{"compound": "quartz (SiO2)", "space_group": "P3_221", "system": "Al_{Si}–F_{O} pair, charge -1, spin 1/2, about C1 symmetry, nucleus: Si with 3 O at 1.63 to 1.65 Å, with the most spin", "method": "DD-PBE0 on HSE06 geometries", "remark": "this charge is never the stable one", "net spin on the atom (in its Voronoi cell) [electrons]": 0.561}
{"compound": "β-Si3N4", "system": "Ti_{Si}–H_{i} pair, charge 0, spin 1/2, about Cs symmetry, nucleus: Si with 4 N at 1.67 to 1.75 Å, 3.02 Å from the atom with the most spin, mean of 2 alike", "method": "hybrid DFT (HSE06)", "net spin on the atom (in its Voronoi cell) [electrons]": 0.005, "net s spin on the atom (in its PAW sphere) [electrons]": 0.002, "net p spin on the atom (in its PAW sphere) [electrons]": 0.003}
{"compound": "Si", "system": "In_{Si}–O_{i} pair, charge 0, spin 1/2, about Cs symmetry, nucleus: Si with 4 Si at 2.35 to 2.36 Å, 7.47 Å from the atom with the most spin", "method": "hybrid DFT (HSE06)", "net spin on the atom (in its Voronoi cell) [electrons]": 0.031, "net s spin on the atom (in its PAW sphere) [electrons]": 0.003, "net p spin on the atom (in its PAW sphere) [electrons]": 0.010, "net d spin on the atom (in its PAW sphere) [electrons]": 0.001}
{"compound": "zinc-blende SiGe", "system": "Vac_{Ge}–Vac_{Si} pair, an ordered alloy, charge -2, spin 1, about Cs symmetry, nucleus: Si with 4 Ge at 2.40 to 2.42 Å, 8.06 Å from the atom with the most spin, mean of 2 alike", "method": "r²SCAN on HSE06 geometries", "net spin on the atom (in its Voronoi cell) [electrons]": 0.018}
{"compound": "4H-SiC", "system": "Vac_{C}–Vac_{Si} pair, 4H polytype, charge +1, spin 3/2, on the hexagonal site of C and the hexagonal site of Si, about C3v symmetry, nucleus: Si with 4 C at 1.88 to 1.89 Å, 3.58 Å from the atom with the most spin, mean of 3 alike", "method": "hybrid DFT (HSE06)", "remark": "a state with opposed spins is lower; not HSE06's ground state", "net spin on the atom (in its Voronoi cell) [electrons]": 0.000}
{"compound": "m-HfO2", "system": "Cu_{Hf}, charge 0, spin 1/2, about C1 symmetry, nucleus: Hf with 7 O at 2.06 to 2.16 Å, 2.06 Å from the atom with the most spin", "method": "hybrid DFT (HSE06)", "remark": "a lower, rearranged state exists", "net spin on the atom (in its Voronoi cell) [electrons]": -0.017, "net s spin on the atom (in its PAW sphere) [electrons]": -0.001, "net p spin on the atom (in its PAW sphere) [electrons]": -0.001, "net d spin on the atom (in its PAW sphere) [electrons]": -0.017}
{"compound": "sinoite (Si2N2O)", "system": "Vac_{N}–H_{i} pair, charge +1, spin 1/2, about C1 symmetry, nucleus: Si with 1 O at 1.66 Å and 3 N at 1.71 to 1.72 Å, 3.1 Å from the atom with the most spin", "method": "hybrid DFT (HSE06)", "remark": "this charge is never the stable one", "net spin on the atom (in its Voronoi cell) [electrons]": 0.005, "net s spin on the atom (in its PAW sphere) [electrons]": 0.002, "net p spin on the atom (in its PAW sphere) [electrons]": 0.003, "net d spin on the atom (in its PAW sphere) [electrons]": 0.001}
{"compound": "rutile SnO2", "space_group": "P42/mnm", "system": "Ti on Sn's site, charge +1, spin 1/2, about C2v symmetry, nucleus: Sn with 6 O at 2.06 to 2.09 Å, 3.73 Å from the atom with the most spin, mean of 2 alike", "method": "DD-PBE0 on HSE06 geometries", "net spin on the atom (in its Voronoi cell) [electrons]": 0.000}